Computed values

* Al5InCaBa4 [#187]: r²SCAN Im ε_inter at ħω = 3 eV 14, Im ε_inter at ħω = 5 eV 4.1
* Cu5P [#12]: r²SCAN Im ε_inter at ħω = 0.5 eV 42, Im ε_inter at ħω = 0.75 eV 40, Im ε_inter at ħω = 1 eV 36, Im ε_inter at ħω = 1.25 eV 29, Im ε_inter at ħω = 1.5 eV 29, Im ε_inter at ħω = 2 eV 21
* Sn2AlBa3O9 [#164]: r²SCAN Im ε_inter at ħω = 3 eV 0.13, Im ε_inter at ħω = 5 eV 0.69
* BiGe2Te4 [#63]: r2SCAN+rVV10 Im ε_inter at ħω = 0.5 eV 38, Im ε_inter at ħω = 0.75 eV 34, Im ε_inter at ħω = 1 eV 41, Im ε_inter at ħω = 1.25 eV 42, Im ε_inter at ħω = 1.5 eV 48, Im ε_inter at ħω = 2 eV 37
* Pt6RhLa2B [#166]: r²SCAN Im ε_inter at ħω = 0.5 eV 61, Im ε_inter at ħω = 0.75 eV 56, Im ε_inter at ħω = 1 eV 45, Im ε_inter at ħω = 1.25 eV 34, Im ε_inter at ħω = 1.5 eV 21, Im ε_inter at ħω = 2 eV 23
* Cr2MnCo [P4mm]: r²SCAN Im ε_inter at ħω = 3 eV 28, Im ε_inter at ħω = 5 eV 8.7
* Y6Ge2AsSe3 [C2/m]: r2SCAN+rVV10 Im ε_inter at ħω = 3 eV 8.1, Im ε_inter at ħω = 5 eV 7.7
* CaLaRh2N2 [P-4m2]: r²SCAN Im ε_inter at ħω = 0.5 eV 43, Im ε_inter at ħω = 0.75 eV 24, Im ε_inter at ħω = 1 eV 15, Im ε_inter at ħω = 1.25 eV 10, Im ε_inter at ħω = 1.5 eV 9.0, Im ε_inter at ħω = 2 eV 12
* Y2CoIrAl [Imm2]: r²SCAN Im ε_inter at ħω = 0.5 eV 59, Im ε_inter at ħω = 0.75 eV 44, Im ε_inter at ħω = 1 eV 31, Im ε_inter at ħω = 1.25 eV 23, Im ε_inter at ħω = 1.5 eV 20, Im ε_inter at ħω = 2 eV 19
* SnGa2In3Ba5 [#187]: r²SCAN Im ε_inter at ħω = 3 eV 15, Im ε_inter at ħω = 5 eV 4.5
* Pd2AgAl3 [P4/mmm]: r²SCAN Im ε_inter at ħω = 3 eV 11, Im ε_inter at ħω = 5 eV 5.3
* CaMgCuGa [C2/m]: r²SCAN Im ε_inter at ħω = 3 eV 8.4, Im ε_inter at ħω = 5 eV 4.3